First-principles data

Formula & Symmetry & Case & Theory & Remark & Result \\
\hline
hexagonal GaN & - & Sc-vacancy pair (Sc$_{\mathrm{Ga}}$–Vac$_{\mathrm{N}}$), charge +2, spin 1/2, about Cs symmetry, nucleus: Ga with 3 N at 1.88 to 1.90 Å, 3.34 Å from the atom with the most spin, mean of 2 alike & DD-PBE0 on HSE06 geometries & - & quadrupole coupling eQVzz/h of ⁶⁹Ga 82.8 MHz; net spin on the atom (in its Voronoi cell) 0.158 electrons \\
diamond cubic Si & - & C-Cr pair (C$_{\mathrm{Si}}$–Cr$_{\mathrm{i}}$), total magnetic moment 5 μB for q = +1 and 4 μB for q = 0, metastable configuration at q = 0 & r²SCAN & the pair isn't bound at some charges & mass-weighted displacement ΔQ between the charge states (+1/0) 1.11 amu^½ Å; largest displacement of an atom between the charge states (+1/0) 0.10 Å \\
monoclinic O$_{2}$Zr & P2$_{1}$/c, #14 & O-site Se, 3-coordinate O site, mean O–Zr bond length 2.09 Å, spin-only moments 0 μB (charge 0) and 1 μB (charge -1) & HISS & from an extrapolated curve; such barriers missed their lab check, and real ones can be far lower & classical capture barrier from the configuration-coordinate curves (electron capture at charge 0) 0.06 eV; Marcus capture barrier (electron capture at charge 0) 0.07 eV \\
monoclinic β-Ga$_{2}$O$_{3}$ (C2/m) with 1.67% of the Ga atoms replaced by Ce (6.3×10²⁰ cm⁻³) & - & neutral dopant in a periodic supercell, site coordinated by 6 O, undoped r2SCAN lattice parameters, without SOC & r²SCAN & not checked against measurements; dopant states pin the Fermi level, so the carrier count is an estimate & Fermi level above the conduction band edge (undoped host with as many electrons in rigid bands) 0.402 eV; density of states at the Fermi level (undoped host with as many electrons in rigid bands) 7.4e+20 per eV per cm³ \\
Ge-Ge bond oxidation by HO$_{2}$⁻ in water (Ge cluster model Ge(GeH$_{3}$)(OH)F-GeH$_{3}$) & - & 3 more waters included explicitly, 1 mol dm⁻³ etchant, oxidation proceeds stepwise & ωB97M-V/SMD//B3LYP-D4 & this method missed its lab check; probably too high, as this functional overestimates saddles with a long O-O bond & Gibbs energy of the second transition state relative to the separated reactants (Ge-O forms, Ge-Ge breaks and O-O breaks, 25 °C) 60.8 kJ/mol \\
Mo–O bond cleavage in MoO$_{2}$(OH)-OMoO$_{2}$OH (a cluster model of MoO$_{3}$) by OH⁻ in aqueous solution & - & microsolvated with 1 extra H2O, 1 mol·L⁻¹ etchant, hydrolysis mechanism & ωB97M-V/C-PCM//B3LYP-D4 & this method missed its lab check; the metal has fewer neighbors than in many solids, so may react far more easily than its film; the metal may hold too few waters; with so few waters the barrier may be far off; ωB97M-V's barriers on metals are below measured ones; forms with a further bridge, which can be much lower, were left out & Gibbs energy barrier at 25 °C (largest rise from the reactants or any minimum reached first) 0.0 kJ/mol; log10 of the Eyring rate per bond in s⁻¹ (25 °C, 1 mol/L of etchant) 12.8 \\
hydroxyl-covered β-Ga$_{2}$O$_{3}$(010) surface bearing 5.8 terminal and 5.8 bridging OH groups nm⁻² & - & reaction O-H* + GaBr3 → O-GaBr2* + HBr (first ligand exchange), 1.37 nm² slab cell & r2SCAN+rVV10 & this method missed its lab check on barriers; a lower path may exist; the path ends above the lowest product, and the step's own rise may be far lower; the saddle may be that of another motion & overall barrier (largest rise from any state to a later one, desorption included) 1.25 eV \\
polar orthorhombic (Pca21) HfO2 with La on 6.25% of the cation sites and compensating vacancies on 1.56% of the O sites & - & (001) film at +1% biaxial strain, one quasi-random Hf30La2O63 cell, uniform polarization reversal with oxygen crossing the cation planes, through Pbcm & HSE06 on r2SCAN+rVV10 geometries & not checked against measurements & switching barrier 186.5 meV per formula unit \\
C_1 on clean RuAl(110) & - & - & transition-state theory on r2SCAN+rVV10 with rev-vdW-DF2's prefactor & this method missed its lab check on barriers; the program warned about an electronic state; the slab's magnetism may be an artefact & rate per path of hopping in the easiest direction (25 °C) 9.8e-18 s⁻¹; rate per path of hopping in the easiest direction (100 °C) 8.9e-12 s⁻¹; rate per path of hopping in the easiest direction (250 °C) 5.5e-05 s⁻¹; rate per path of hopping in the easiest direction (400 °C) 0.32 s⁻¹ \\
α-cristobalite SiO$_{2}$(101) surface with a single-silanol density of 4.9 nm⁻² & - & reaction O-SiH2(NEt2)* + H2O + H2O → O-SiH2(OH)* + HNEt2 + H2O (co-reactant's ligand exchange; following O-H* + SiH2(NEt2)2 → O-SiH2(NEt2)* + HNEt2; the grafted Si is bonded to one O of the surface), 1.63 nm² slab cell & RPBE//r2SCAN+rVV10 & r2SCAN+rVV10 missed its lab check on barriers; a higher saddle may lie on the way & reverse barrier (largest rise from a minimum to a saddle) 1.29 eV \\
gaseous Fe(CO)4(N2) & - & name: tetracarbonyl(dinitrogen)iron & ωB97X-D3(BJ) & - & shortest Fe-C distance (center to ligand) 1.789 Å; longest Fe-C distance (center to ligand) 1.817 Å; Fe-N distance (center to ligand) 1.928 Å; smallest C-Fe-C angle 89 degrees; largest C-Fe-C angle 120 degrees; smallest C-Fe-N angle 91 degrees \\
reaction Ru(C6H6)(chd)* → Ru(cyclo[CH2CHCHCHCHCH])(C6H6)* + H* on Ru(10-11) & - & chd: 1,3-cyclohexadiene & optB88-vdW//rev-vdW-DF2 & this method puts whole depositions too far uphill; an adsorbate's ring lies on the surface, and has nearly left its metal & reaction energy (each species adsorbed separately) -3.38 eV \\
Br_Al in NiAl(100) (Al termination, depth 2.9 Å) & - & - & RPBE on rescaled rev-vdW-DF2 geometries & the same calculation in rev-vdW-DF2 missed its lab check on pure metals; the clean slab may be magnetic; run without spin, though it may be magnetic & substitution energy (Br taken from gaseous HBr minus ½ H2, Al returned to solid Al) 4.55 eV \\
phosphorus interstitial in the subsurface region of Pt(111) & - & 2.1 P/nm², most stable site at a depth of 2.15–4.3 Å & rev-vdW-DF2 & a whole plane shifted sideways, so it may depend on the slab's size & height of P above the clean surface's top atoms -2.78 Å; distance from P to the nearest Pt 2.18 Å; Bader charge of P 0.67 e \\
amorphous InGaZnO4 (cooled at 3 K/ps) & - & O atom (neighbours Ga at 1.85 Å (which has 5 O), Zn at 2.15 Å (4 O), In at 2.23 Å (6 O), In at 2.25 Å (5 O); 2.44 Å from the defect) at an O vacancy (charge +2; the missing O was bonded to 2 In and 1 Ga; nearest metals Ga at 2.3 Å, In at 2.5 Å, Zn at 2.6 Å, In at 2.9 Å and Zn at 3.2 Å) & r²SCAN & not checked against measurements; a learned potential made the glass; includes a lasting rearrangement of the glass; without the cell's charged background, about 0.2 eV higher per unit of positive charge; with the core hole its sign may differ & initial-state O 1s binding-energy shift (relative to its element's mean in the defect-free film) 0.48 eV; initial-state O 1s binding-energy shift (relative to the same atom without the defect) 0.70 eV \\
Mg and Si co-doped wurtzite GaN (8.33% and 8.33% of cation sites, respectively) & - & (0001) film under +2% biaxial strain, one quasirandom Ga$_{40}$Mg$_{4}$Si$_{4}$N$_{48}$ supercell, lowest of the unconstrained polarization-reversal paths found, 48 f.u. reversed & r2SCAN+rVV10 & not checked against measurements & switching barrier 97.6 meV per formula unit \\
the gas-phase ion-pair formation e⁻ + NbF4(NHtBu) → NbF4⁻ + NHtBu⁺ (rearranged) + e⁻ & - & - & ωB97M-V//ωB97X-D3(BJ) & not checked against measurements & thermochemical threshold energy at 0 K 6.52 eV \\
Ru-site Na in amorphous Ru$_{72}$B$_{28}$ & - & site-averaged & r²SCAN & not checked against measurements; a learned potential made the glass & substitution energy (against bulk Na and bulk Ru) 1.91 eV \\
gas-phase dissociative electron attachment e⁻ + SeMePh → SeMe⁻ + Ph & - & - & r2SCAN-D4//ωB97X-D3(BJ) & not checked against measurements & thermochemical threshold energy at 0 K 1.32 eV \\
adsorbed CoCl on CoAl(110) (mixed Al/Co termination, Al precoverage 14.3 nm⁻²) & - & simulation cell of 0.91 nm² in the surface plane & r2SCAN+rVV10//rev-vdW-DF2 & the same calculation in rev-vdW-DF2 missed its lab check on clean surfaces; the surface itself rearranges; an adsorbed state may be short-lived; the slab's lower magnetic state isn't used & formation energy (against Co(s), HCl(g) and H2(g)) -0.72 eV \\
CH$_{3}$OH adsorbate on Rh(211) precovered with acetylacetonate (acac) at an areal density of 1.7 nm⁻² & - & 1.78 nm² cell, acac: acetylacetonate & optB88-vdW//rev-vdW-DF2 & the same calculation in rev-vdW-DF2 missed its lab check on clean surfaces & adsorption energy (negative if bound) -1.11 eV \\
gas-phase ligand exchange Co(acac)2 + AlH(CH3)2 → CoH(acac) + Al(acac)(CH3)2 & - & acac: acetylacetonate & PBE0-D3(BJ)//ωB97X-D3(BJ) & not checked against measurements & reaction enthalpy at 298 K -68.2 kJ/mol \\
near-interface Si_Al in an a-Al$_{2}$O$_{3}$/a-SiO$_{2}$ stack & - & interface 2, depth 4.9 Å into a-Al$_{2}$O$_{3}$, 5 oxygen neighbors & HISS & one site in one model; includes a wider rearrangement of the stack; not converged with the cell's size; the same calculation in HSE06 missed its lab check & effective correlation energy U (charge 0) -0.76 eV \\
GeO2 on Ge(001) & - & mean line of the regular Ge atoms inside the amorphous GeO2 in a stack & PBEsol ΔSCF on HSE06 geometries & one small model of the interface; includes this model's interface dipole & difference of the Ge 2p binding energy from that of gaseous GeH4 (the solid's counted from the valence band maximum of Ge, and the gas's from the vacuum level) -5.09 eV \\
amorphous In-Ga-Zn oxide (In:Ga:Zn = 1:2:1) & - & Ga atom (with a share of the trapped electrons; neighbours O at 1.90, 1.92 and 1.93 Å; nearest metal Zn at 2.49 Å; 1.69 Å from the defect) at an O vacancy (charge 0; the missing O was bonded to 2 Ga and 1 Zn; nearest metals Zn at 1.6 Å, Ga at 1.7 Å, Ga at 2.3 Å, Ga at 2.8 Å and Zn at 3.7 Å) & HSE06 ΔSCF on r2SCAN geometries & not checked against measurements; a learned potential made the glass & core-level Ga 2p binding-energy shift (relative to its element's mean in the defect-free film) -0.71 eV \\
In-Ga-Zn oxide (amorphous, 3:1:2 metal atomic ratio) & - & Zn atom (neighbours O at 1.91, 1.91, 2.09 and 2.21 Å; nearest metal Ga at 3.12 Å; 2.15 Å from the defect) at an O vacancy (charge +2; the missing O was bonded to 2 In and 1 Zn; nearest metals Zn at 2.2 Å, In at 2.3 Å, In at 2.4 Å, Zn at 2.7 Å and In at 3.0 Å) & r²SCAN & such values missed their lab check; a learned potential made the glass; includes a lasting rearrangement of the glass; the sign means little, as η is near 1 & quadrupole coupling C_Q of ⁶⁷Zn 28.0 MHz; field-gradient asymmetry η 0.89 \\
supported 5-atom In cluster on hydroxylated m-HfO$_{2}$($\bar{1}$11) bearing 2.3 terminal and 2.3 bridging OH groups per square nanometre & - & before reaction with the surface & GGA-PBEsol & the same calculation in r2SCAN+rVV10 missed its lab check; the flat form isn't level & energy of the heaped or upright form less the flat-lying form -0.14 eV \\
P-4m2 InAlP$_{2}$ with 6.8×10²⁰ Ge atoms/cm³ occupying 6.25% of the In positions & - & ordered alloy, periodically repeated neutral dopants, lattice constants fixed at the undoped r2SCAN values, no SOC & LAK on r2SCAN geometries & not checked against measurements & energy of the conduction valley at 0.21 of the way from Γ to Z relative to the band edge (undoped host) 0.137 eV; change on doping in the energy of the conduction valley at 0.21 of the way from Γ to Z relative to the band edge 0.060 eV; energy of the conduction valley at R relative to the band edge (undoped host) 0.323 eV \\
amorphous oxide of Ga and Zn in the atomic ratio 1:1 & - & 12 O atoms (those within 4 Å of the defect) at an O vacancy (charge +2; the missing O was bonded to 1 Ga and 2 Zn; nearest metals Ga at 2.3 Å, Zn at 2.4 Å, Zn at 2.9 Å, Ga at 2.9 Å and Ga at 3.1 Å) & r²SCAN & not checked against measurements; a learned potential made the glass; without the cell's charged background, about 0.2 eV higher per unit of positive charge & mean initial-state O 1s binding-energy shift (relative to the same atoms without the defect) 0.36 eV \\
o-Hf$_{0.5}$Zr$_{0.5}$O$_{2}$ layer with TiN(111) contacts on both sides and a surplus of 5.6 O atoms per nm² & - & O atom (bonded to 2 Hf at 2.11 to 2.33 Å, 1 Zr at 2.21 Å and 1 La at 2.36 Å; bonded to the added La; 4.1 Å into the orthorhombic Hf0.5Zr0.5O2 from the electrode's outer plane that the polarization points away from) at La on Zr's site (2.9 Å into the orthorhombic Hf0.5Zr0.5O2 from the electrode's outer plane that the polarization points away from) in a stack & PBEsol ΔSCF on r2SCAN geometries & atoms' shifts narrowly missed their lab check; one small model of the interface; the oxide has a head-to-head domain wall; the oxide's binding energies are probably too high & core-level O 1s binding energy (from the Fermi level, calibrated to one measured line) 531.34 eV \\
NH$_{2}$/NH-terminated β-Si$_{3}$N$_{4}$(0001) (6.0 NH$_{2}$ nm⁻², 6.0 NH nm⁻²) & - & those unreacted N-H bonds that were held in place (19 per cell) around the step N-H* + SiMe3(NMe2) → N-SiMe2(NMe2)* + CH4, lateral cell size 1.5 nm² & finite-field PBEsol & not checked against measurements; each bond is taken as a local mode & summed infrared intensity of their stretches (before the step, field normal to the surface) 220 km/mol \\
HfF$_{4}$(100) slab & - & reaction Hf(OH)2* + F* + H2O(g) → Hf(OH)3* + HF(g) at a top Hf atom (originally bonded to 6 F), lateral cell area of 1.52 nm² & rev-vdW-DF2//r2SCAN+rVV10 & not checked against measurements & reaction energy of the ligand's uptake 0.31 eV \\